First-principles data

| Crystal | Symmetry | Theory | Result |
|---|---|---|---|
| gurimite (Ba3O8V2) | - | DFT-r2SCAN | electron polaron level below the CBM 1.74 eV; self-trapping energy EST for electrons 0.72 eV |
| lutetium yttrium oxide (LuYO3) | #194 | DFT-r2SCAN | electron polaron level below the CBM 1.80 eV; self-trapping energy EST for electrons 0.92 eV; energy level below the CBM of an electron self-trapped on Lu 1.80 eV |